Calculated properties

crystal & space group & theory & result \\
\hline
SO2 & Fdd2 & PBEsol+D3(BJ) & calculated band-gap energy 2.95 eV \\
SrScAgS3 & Cmcm & evGW@r2SCAN & calculated smallest valence-to-conduction band gap at the same k-point 3.455 eV \\